DFT results

Compound	Symmetry	System	Method	Result
(100) NaAlI$_{4}$ surface	I-4	slab thickness = 14.3 Å	hybrid DFT (HSE06)	mean distance to the nearest neighbour 2.640 Å; distance between the film's outermost nuclei 13.62 Å; shortest distance between two atoms 2.521 Å
(100) Y$_{2}$MnAsO$_{8}$ surface	I-4m2	slab thickness = 7.1 Å	hybrid DFT (HSE06)	mean distance to the nearest neighbour 1.771 Å; distance between the film's outermost nuclei 6.138 Å; shortest distance between two atoms 1.608 Å
Ca$_{2}$Mg$_{4}$Zn	-	slab model of the (0001) surface, thickness ≈ 15 Å, indices referred to the ordered cell, Li substituted for the outermost Mg	DFT-PBEsol	mean distance to the nearest neighbour 2.944 Å; height between the outermost atoms 13.50 Å; distance from a replaced site to the nearest atom of the rest of the film 3.082 Å
In6PSb5	C2	(100) surface, 20.4 Å film	DFT (r2SCAN)	mean distance to the nearest neighbour 2.723 Å; distance between the film's outermost nuclei 18.83 Å; shortest distance between two atoms 2.546 Å
(001) NbO$_{2}$ surface	P2$_{1}$/c	slab thickness = 10.1 Å	DFT (r2SCAN)	mean distance to the nearest neighbour 1.928 Å; distance between the film's outermost nuclei 9.631 Å; shortest distance between two atoms 1.828 Å
(110) Nb$_{5}$Cu surface	P4/mmm	slab thickness = 7.0 Å	DFT (r2SCAN)	mean distance to the nearest neighbour 2.740 Å; distance between the film's outermost nuclei 4.608 Å; shortest distance between two atoms 2.701 Å
(10-10) CuIn surface	P6/mmm	slab thickness = 15.3 Å	DFT (r2SCAN)	mean distance to the nearest neighbour 2.622 Å; distance between the film's outermost nuclei 14.05 Å; shortest distance between two atoms 2.547 Å
NbPt	-	slab model of the (100) surface, about 9 Å thick, with titanium in place of the outermost niobium	DFT-PBEsol	mean distance to the nearest neighbour 2.681 Å; height between the outermost atoms 6.794 Å; distance from a replaced site to the nearest atom of the rest of the film 2.675 Å
(100) BaMg$_{2}$AuAg surface	I4mm	slab thickness = 6.7 Å	DFT (r2SCAN)	mean distance to the nearest neighbour 2.901 Å; distance between the film's outermost nuclei 4.501 Å; shortest distance between two atoms 2.698 Å
orthorhombic SiAs$_{2}$	-	2D form, 2 layers thick	HSE06+D3	mean distance to the nearest neighbour 2.374 Å; height between the outermost atoms 13.58 Å; mean spacing of the layers 7.590 Å
(010) TiW$_{2}$AgAl$_{5}$ surface	Fmm2	slab thickness = 20.2 Å	DFT-PBEsol	mean distance to the nearest neighbour 2.619 Å; distance between the film's outermost nuclei 18.32 Å; shortest distance between two atoms 2.534 Å
Ta3Au2	I4/mmm	(001) surface, 22.8 Å film	DFT (r2SCAN)	mean distance to the nearest neighbour 2.830 Å; distance between the film's outermost nuclei 21.47 Å; shortest distance between two atoms 2.821 Å
(100) CaPt$_{2}$GeSi surface	P4/nmm	slab thickness = 12.7 Å	DFT (r2SCAN)	mean distance to the nearest neighbour 2.538 Å; distance between the film's outermost nuclei 11.13 Å; shortest distance between two atoms 2.341 Å
(10-10) MgCu$_{5}$ surface	R32	slab thickness = 7.8 Å	DFT (r2SCAN)	mean distance to the nearest neighbour 2.460 Å; distance between the film's outermost nuclei 7.089 Å; shortest distance between two atoms 2.368 Å
(110) FeRhCoGa surface	F-43m	slab thickness = 8.2 Å	DFT (r2SCAN)	mean distance to the nearest neighbour 2.487 Å; distance between the film's outermost nuclei 6.461 Å; shortest distance between two atoms 2.439 Å
(001) CdO surface	Pm-3n	slab thickness = 11.4 Å	hybrid DFT (HSE06)	mean distance to the nearest neighbour 2.143 Å; distance between the film's outermost nuclei 9.178 Å; shortest distance between two atoms 2.097 Å